## Ba2Mg17 (space group R-3m, no. 166), neutral V_{Mg} (12-fold site), 38-atom host supercell
mBEEF results
density of states within about 0.4 eV of the Fermi level: 0.504 states/eV per atom

## YSc2In3N6 (space group P4mm, no. 99), neutral V_{Sc} (site 1 of 2), 48-atom host supercell
r2SCAN+D3(BJ)-ATM results
remark: doubtful: the moment doesn't fit the electron count, so bands are partly filled on this k-mesh
net spin moment of the cell: 2.555 μB
largest spin moment on one atom: 0.519 μB